nitrided SiO2 on Si(110), Si atom (bonded to 4 O at 1.59 to 1.62 Å; 6.0 Å into the amorphous SiO2 from the interface) in a stack | PBEsol ΔSCF on HSE06 geometries (remark: atoms' shifts narrowly missed their lab check; one small model of the interface; the frozen core made Si's shifts 12% too large in test molecules; includes this model's interface dipole) | Si 2p core-electron binding energy shift (ΔCEBE), with the average inside the silicon set to zero 3.60 eV | Si 2p XPS shift (initial-state part, referenced to the average peak position inside the Si) 1.26 eV | final-state contribution to the Si 2p core-level shift relative to the mean line inside the silicon 2.34 eV